Within harmonic transition-state theory on r²SCAN+rVV10//rev-vdW-DF2, the elementary step N$_2$H$_4$* → NH$_2$NH* + H* on CH$_2$CHCH$_2$-covered Ir(211) with 1.8 preadsorbed CH$_2$CHCH$_2$ per nm² (in-plane cell area 1.09 nm²) (remark: the same calculation in rev-vdW-DF2 missed its lab check on clean surfaces' barriers) is found to have a log10(k$_f$/s⁻¹) at 200 °C of 8.7, a log10(k$_f$/s⁻¹) at 300 °C of 9.4, a log10(k$_f$/s⁻¹) at 400 °C of 9.9 and a log10 of the backward rate constant in site⁻¹ s⁻¹ at 300 °C and unit coverages of 1.3. the reaction Ru(cymene)(chd)* → Ru(cymene)* + chd* on Ru(0001) precovered with 3.8 NH per nm² (1.59 nm² cell, chd: 1,3-cyclohexadiene, cymene: p-cymene) was studied in harmonic transition-state theory on rev-vdW-DF2 (remark: this method missed its lab check on clean surfaces' barriers; the path may rise further; only an estimate, as no saddle converged; may be too fast, as any rise to the separated fragments isn't counted), where its log10(k$_f$/s⁻¹) at 200 °C equals 1.7, its log10(k$_f$/s⁻¹) at 300 °C equals 3.6 and its log10(k$_f$/s⁻¹) at 400 °C equals 5.0. the reaction MoO2(acac)2* → MoO2(CH3C(O)CHC(CH2)O)(acac)* + H* on Mo(321) precovered with 9.0 NH per nm² (1.67 nm² cell, acac: acetylacetonate) was studied in harmonic transition-state theory on rev-vdW-DF2 (remark: this method missed its lab check on clean surfaces' barriers; the layer rearranges into a higher form than its reference, and a lower one may exist; the search may have missed a lower arrangement of the layer; may be too fast, as any rise to the separated fragments isn't counted), where its log10(k$_f$/s⁻¹) at 200 °C equals 9.7, its log10(k$_f$/s⁻¹) at 300 °C equals 10.3, its log10(k$_f$/s⁻¹) at 400 °C equals 10.8 and its log10 of the reactive uptake coefficient at 300 °C, excluding site blocking by the layer equals 0.0. Within harmonic transition-state theory on RPBE//rev-vdW-DF2, the elementary step AlI$_3$* → AlI$_2$* + I* on Al$_3$Sc(111) (Al/Sc termination, Cl precoverage 8.6 nm⁻²) (in-plane cell area 1.16 nm²) (remark: the saddle has no imaginary mode on a rigid slab; may be too fast, as any rise to the separated fragments isn't counted; the reactant is unbound in this method, so this means little) is found to have a log10(k$_f$/s⁻¹) at 200 °C of -3.1, a log10(k$_f$/s⁻¹) at 300 °C of -0.4 and a log10(k$_f$/s⁻¹) at 400 °C of 1.4. Within harmonic transition-state theory on rev-vdW-DF2, decomposition of surface-bound CH into carbon and H adatoms on Rh(100) (remark: this method missed its lab check on barriers) is found to have a log10(k$_f$/s⁻¹) at 200 °C of 7.6, a log10(k$_f$/s⁻¹) at 300 °C of 8.6, a log10(k$_f$/s⁻¹) at 400 °C of 9.3 and a log10 of the backward rate constant in site⁻¹ s⁻¹ at 300 °C and unit coverages of 5.8. Within harmonic transition-state theory on optB88-vdW//rev-vdW-DF2, the reaction C2H5* → C2H4* + H* on Al/Cu-terminated θ-CuAl2(101) (remark: the same calculation in rev-vdW-DF2 missed its lab check on barriers) is found to have a log10(k$_f$/s⁻¹) at 200 °C of -0.9, a log10(k$_f$/s⁻¹) at 300 °C of 1.4, a log10(k$_f$/s⁻¹) at 400 °C of 3.1 and a log10 of the backward rate constant in site⁻¹ s⁻¹ at 300 °C and unit coverages of 6.6. the reaction Ti(N(CH3)2)Cl* → TiCl* + N(CH3)2* on Si/Ti-terminated Ti5Si3(0001) was studied in harmonic transition-state theory on RPBE//rev-vdW-DF2 (remark: the program warned about an electronic state), where its log10(k$_f$/s⁻¹) at 200 °C equals 7.0, its log10(k$_f$/s⁻¹) at 300 °C equals 7.9, its log10(k$_f$/s⁻¹) at 400 °C equals 8.6 and its log10 of the backward rate constant in site⁻¹ s⁻¹ at 300 °C and unit coverages equals 10.1. SiCl$_4$* → SiCl$_3$* + Cl* on Br-precovered, Si-terminated tetragonal WSi$_2$(112) (6.4 Br/nm²) (in-plane cell area 1.24 nm²) was studied in harmonic transition-state theory on RPBE//rev-vdW-DF2 (remark: the surface itself rearranges; the layer rearranges into a lower form than its reference; the layer has a lower arrangement that the search missed; counts from the reactant's rearranged layer; the top may be too high, as its layer is in a higher form than the reactant's; may be too fast, as any rise to the separated fragments isn't counted; the reactant is unbound in this method, so this means little), where its log10(k$_f$/s⁻¹) at 200 °C equals -24.6, its log10(k$_f$/s⁻¹) at 300 °C equals -18.3 and its log10(k$_f$/s⁻¹) at 400 °C equals -13.8.